DFT (PBE) run on ordered ZnSe0.25S0.75 [P-43m] (remark: doubtful: it includes the strain energy of another functional's geometry) finished: mixing energy relative to ZnS and ZnSe in the F-43m structure = 7.573 meV atom⁻¹
MS2 run on ordered ZnSe0.5S0.5 [P-4m2] (remark: doubtful: it includes the strain energy of another functional's geometry) finished: mixing energy relative to ZnS and ZnSe in the F-43m structure = 6.033 meV atom⁻¹